rev-vdW-DF2 gives the saddle point for H migration into the Mo(100) surface (θ_H = 15.1 nm⁻² (12 atoms/cell), least-bound adatom between its lowest on-surface minimum and its lowest subsurface minimum at depth ≤ 2.15 Å, rest of the adlayer still adsorbed) a largest shift in a host atom's position caused by all hydrogen atoms in the cell of 0.40 Å and a lattice distortion energy of the host per cell, induced by all H atoms together of 1.21 eV.